Computed values

- tetragonal Mo₂Gd₂O₇ in I4₁/a: r²SCAN+U density 7.35 g cm⁻³, formation energy ΔE_cp relative to the most competing phases -30 meV atom⁻¹
- anti-CdCl2-type cesium oxide: GGA-PBEsol density 4.61 g cm⁻³; vs experiment: density = 4.65 g/cm³
- tetragonal AlAgSiS₄ in I-4: r²SCAN density 3.23 g cm⁻³, formation energy ΔE_cp relative to the most competing phases 10 meV atom⁻¹, E_coh 4.11 eV atom⁻¹
- monoclinic Mn₂CoF₆ in P2/m: r²SCAN+U density 4.17 g cm⁻³, formation energy ΔE_cp relative to the most competing phases 53 meV atom⁻¹